## CuCo3 (P-6m2)
DFT (PBEsol) results
mean Fermi velocity: 2.760 10⁵ m/s
spin polarisation near the Fermi level: -65.36 %
largest spin moment on one atom: 1.564 μB